First-principles data

Within r²SCAN+D3(BJ), TiMoSe4 [P-6m2] is found to have an electronic density of states near the Fermi level (within about 0.4 eV) of 0.266 states/eV per atom.

Within r2SCAN meta-GGA, a (010)-oriented surface of NbTaO5 [P21/m, No. 11] (3.8 Å film) is found to have an ionization potential of 7.0 eV.

Within HSE06@PBE, a sheet of GaInSe2 [Cm, No. 8] (2 layers) is found to have a theoretical VBM–CBM gap of 1.8 eV.

A (100)-oriented surface of Lu2Si3N4O3 [P-421m, No. 113] (11.4 Å film) was studied in GGA-PBEsol, where its ionization potential equals 4.8 eV.

Within GGA-PBE, a (11-20)-oriented surface of CuPt-type Ga2AsSb (4.2 Å film) is found to have a surface energy of 0.4 J/m2.

Within MACE-MPA-0 (machine-learned potential), the (110) surface of Au [Im-3m] (6.9 Å film) is found to have a surface energy of 0.7 J/m2. As measured, Au (fcc, Fm-3m) has a mean surface energy of 1.4 J/m² (solid surface tension).

Within WC, Nb2InLiN4 [F222, No. 22] is found to have an electronic density of states near the Fermi level (within about 0.4 eV) of 0.307 states/eV per atom.

Ge3C [P-4m2, No. 115] was studied in GGA-PBEsol, where its volumetric mass density equals 5.667 g/cm³, its nearest-neighbor distance averaged over all atoms equals 2.160 angstrom, its average distance d_avg from Ge to the 4 nearest atoms equals 2.274 angstrom and its average distance d_avg from C to the 4 nearest atoms equals 2.092 angstrom.

Ru2PtNi [Pmmm] was studied in optB88-vdW, where its electronic density of states near the Fermi level (within about 0.2 eV) equals 1.538 states/eV per atom and its Fermi velocity averaged over the Fermi surface equals 2.825 10⁵ m/s.

Within PW91, a (11-20)-oriented surface of C2Si [P3m1, No. 156] (4.4 Å film) (remark: doubtful: it includes the strain energy of another functional's geometry) is found to have a surface energy of 1.9 J/m2.

Within r2SCAN meta-GGA, InSe [R3m, No. 160] is found to have a theoretical VBM–CBM gap of 0.7 eV. Experimentally, it has a band gap of 1.25 eV (γ, single crystal, 298 K, PL peak energy, exfoliated multilayer flake about 20 nm thick, photoluminescence).

Within HSE06@PBE, a sheet of SnO [Pmn21, No. 31] (3 layers) is found to have an ionization potential of 5.6 eV. When SnO (P4/nmm) is measured, the ionisation energy is 4.65 eV (film, p-type, measured in air, photoelectron spectroscopy in air).